orthorhombic HoCoO3 (space group Pnma) | PBE+U (remark: 4f levels left out) | calculated lowest direct bandgap: 1.54 eV
hexagonal Ce3Ga3Ge2O10S3 (space group P-62c) | r2SCAN | calculated lowest direct bandgap: 0.77 eV